rev-vdW-DF2 gives PdBrCl (Cc, #9) (under uniaxial strain of -2% in the [100] direction) a calculated direct gap Eg,dir of 1.046 eV.
GGA-PBE predicts that α-GaAsO4 (under biaxial strain of -1.5% in the (11-20) plane) has a ΔE vs. the undeformed cell of 1.732 meV atom⁻¹ and a mean in-plane stress σ∥ (positive = tensile) of -1.124 GPa.